DFT results

otherwise clean (10-10)-oriented GaN surface, reaction CH3* + H* → CH4(g) (recombinative desorption) at two bonded surface atoms (Al-CH3 and N-H), surface cell area 1.32 nm² by transition-state theory on r²SCAN+rVV10 (remark: this method missed its lab check on barriers) => log₁₀ of the first-order rate constant for barrier crossing at 700 °C, in s⁻¹ 3.7, log₁₀ of the first-order rate constant for barrier crossing at 900 °C, in s⁻¹ 5.3, log₁₀ of the first-order rate constant for barrier crossing at 1100 °C, in s⁻¹ 6.4
dried amorphous SiO2, with strained, exposed Si and 1.4 free OH per nm², reaction AsH3 → AsH2* + H* (with the H going to the surface's O, opening one of the surface's Si-O bonds), 1.45 nm² cell, gas at 10 Pa by transition-state theory on HSE06-D3(BJ)//r²SCAN+rVV10 (remark: r2SCAN+rVV10 missed its lab check on sticking probabilities; one patch of a glass that a learned potential made; the slab has a lower form) => kB T² d ln k/dT for the reaction from the adsorbed state at 250 °C 1.05 eV, log10 of the forward rate constant from the adsorbed state (s⁻¹) at 250 °C 2.3, log10 of the reverse rate constant in s⁻¹ at 250 °C -5.8, log10 of the fraction of impinging molecules that react at 250 °C -9.2